Simulation summary

Within r²SCAN+rVV10, melt-quenched amorphous Sn28.2Zn4.2Al2.8O64.8 (remark: a learned potential made the glass) is found to have a density of 6.361 g/cm³, a Young's modulus of 135 GPa, a mean coordination of the cations of 5.63, a mean bond length of 2.047 Å and a formation energy of -1.83 eV/atom.

melt-quenched amorphous Y34.4La5.6O60 was studied in r²SCAN+rVV10 (remark: a learned potential made the glass), where its density equals 5.271 g/cm³, its Young's modulus equals 109 GPa, its mean coordination of the cations equals 6.00, its mean bond length equals 2.302 Å and its formation energy equals -3.78 eV/atom.

Within r²SCAN+rVV10, amorphous Hf56Al20Zr17Nb7 oxide (remark: a learned potential made the glass) is found to have a density of 7.368 g/cm³, a Young's modulus of 140 GPa, a mean coordination of the cations of 6.02, a mean bond length of 2.055 Å and a formation energy of -3.55 eV/atom.

Within r²SCAN+rVV10, melt-quenched amorphous In36.7Mg4.1O59.2 (remark: a learned potential made the glass) is found to have a density of 6.567 g/cm³, a Young's modulus of 111 GPa, a mean coordination of the cations of 5.46, a mean bond length of 2.144 Å and a formation energy of -1.87 eV/atom.

Within r²SCAN+rVV10, melt-quenched amorphous Zr27.4Al4.9Mg2.8O64.9 (remark: a learned potential made the glass) is found to have a density of 5.030 g/cm³, a Young's modulus of 133 GPa, a mean coordination of the cations of 6.05, a mean bond length of 2.086 Å and a formation energy of -3.56 eV/atom.

amorphous Ta62Zr27Si6Ba5 oxide was studied in r²SCAN+rVV10 (remark: a learned potential made the glass), where its density equals 6.658 g/cm³, its Young's modulus equals 89.5 GPa, its mean coordination of the cations equals 5.81, its mean bond length equals 2.050 Å and its formation energy equals -3.19 eV/atom.

melt-quenched amorphous Hf25.4Si10.4O49.4N14.8 was studied in r²SCAN+rVV10 (remark: a learned potential made the glass), where its density equals 7.815 g/cm³, its Young's modulus equals 144 GPa, its mean coordination of the cations equals 5.56, its mean bond length equals 2.029 Å and its formation energy equals -2.99 eV/atom.

melt-quenched amorphous Sn20Hf8.4Zn3.9Ga2.8O64.9 was studied in r²SCAN+rVV10 (remark: a learned potential made the glass), where its density equals 7.106 g/cm³, its Young's modulus equals 128 GPa, its mean coordination of the cations equals 5.76, its mean bond length equals 2.063 Å and its formation energy equals -2.24 eV/atom.

Within r²SCAN+rVV10, melt-quenched amorphous Si13.8B13Al10.4O62.8 (remark: a learned potential made the glass) is found to have a density of 2.225 g/cm³, a Young's modulus of 53.2 GPa, a mean coordination of the cations of 3.70, a mean bond length of 1.599 Å and a formation energy of -2.85 eV/atom.

Within r²SCAN+rVV10, amorphous Si47Y39Al14 oxide (remark: a learned potential made the glass) is found to have a density of 3.694 g/cm³, a Young's modulus of 92.2 GPa, a mean coordination of the cations of 5.08, a mean bond length of 2.007 Å and a formation energy of -3.37 eV/atom.

melt-quenched amorphous germanium-arsenic-tellurium-selenium (19 at.% Ge, 34 at.% As, 27 at.% Te and 20 at.% Se) was studied in r²SCAN+rVV10 (remark: a learned potential made the glass), where its density equals 4.904 g/cm³, its Young's modulus equals 20.9 GPa, its mean coordination equals 2.73, its mean bond length equals 2.526 Å and its formation energy equals 0.0127 eV/atom.

melt-quenched amorphous Zr25.9Sr11.1O63 was studied in r²SCAN+rVV10 (remark: a learned potential made the glass), where its density equals 5.056 g/cm³, its Young's modulus equals 101 GPa, its mean coordination of the cations equals 6.37, its mean bond length equals 2.268 Å and its formation energy equals -3.58 eV/atom.

Within r²SCAN+rVV10, melt-quenched amorphous germanium-phosphorus-selenium-sulfur (36 at.% Ge, 7 at.% P, 51 at.% Se and 6 at.% S) (remark: a learned potential made the glass) is found to have a density of 4.200 g/cm³, a Young's modulus of 22.4 GPa, a mean coordination of 2.76, a mean bond length of 2.378 Å and a formation energy of -0.153 eV/atom.

amorphous Ge20Te68Se12 was studied in r²SCAN+rVV10 (remark: a learned potential made the glass), where its density equals 5.302 g/cm³, its Young's modulus equals 19.2 GPa, its mean coordination equals 2.50, its mean bond length equals 2.657 Å and its formation energy equals 0.0348 eV/atom.

Within r²SCAN+rVV10, melt-quenched amorphous Al12.2Hf11.9Si11.9O60.1N3.8 (remark: a learned potential made the glass) is found to have a density of 5.170 g/cm³, a Young's modulus of 128 GPa, a mean coordination of the cations of 4.91, a mean bond length of 1.892 Å and a formation energy of -3.14 eV/atom.

melt-quenched amorphous Ti14.3Zn9.6Ge6.4Ta5.3O64.3 was studied in r²SCAN+rVV10 (remark: a learned potential made the glass), where its density equals 5.173 g/cm³, its Young's modulus equals 98.9 GPa, its mean coordination of the cations equals 5.11, its mean bond length equals 1.934 Å and its formation energy equals -2.62 eV/atom.